Computed values

Task: estimate the DFT-r2SCAN result for HfO2:(Sr,Mo) in the polar Pca2₁ phase, on 6.25% and 6.25% of cation sites respectively (stress-free, single Hf28Sr2Mo2O64 special quasirandom structure, collective polarization reversal through the nonpolar tetragonal intermediate) (remark: not checked against measurements).
Answer: polarisation switching barrier 21.0 meV per formula unit, energy offset of the reversed-polarization state from the starting state, without dopant migration -12.5 meV per formula unit and Ps = ΔP/2 along the c axis 48.1 μC/cm²

Task: estimate the r2SCAN+rVV10 result for polar orthorhombic HfO2 with Ce substituting for 12.5% of the cations ((111) film, +2% biaxial strain, one Hf28Ce4O64 SQS, lowest-barrier unconstrained switching path found, 32 f.u.) (remark: not checked against measurements).
Answer: polarisation switching barrier 32.8 meV per formula unit

Q: What does HSE06 on r2SCAN+rVV10 geometries give for polar orthorhombic Hf0.25Zr0.75O2 with Si substituting for 6.25% of the cations (fully relaxed, one Zr23Hf7Si2O64 SQS, uniform shift-across (SA) switching path through Pbcm, O passing through the cation planes) (remark: not checked against measurements; a more distorted form of the stress-free polar phase is lower)?
A: The polarisation switching barrier is 192.9 meV per formula unit.

Task: estimate the DFT-r2SCAN result for hexagonal wurtzite Al0.75Sc0.25N with compensating cation and N vacancies at sublattice site fractions of 2.08% and 2.08% respectively (unstressed, one Al35Sc12N47 SQS, uniform polarity inversion across the flat-layer hexagonal state) (remark: not checked against measurements).
Answer: polarisation switching barrier 100.6 meV per formula unit and energy offset of the reversed-polarization state from the starting state, without dopant migration 2.0 meV per formula unit